With rev-vdW-DF2, we obtain for the band of the Ge-H stretch of GeH bonded to Ge and two Si (one mode per cell) at the reacting site after the step SiH2Cl2(g) → SiHCl2* + H* (at two bonded surface atoms (bare Ge and bare Ge)) on otherwise hydrogen-terminated Si(110) surface (lateral cell size 1.3 nm²) (remark: the product may have lower forms) a ⟨d⟩ of the stretching bonds of 1.553 angstrom.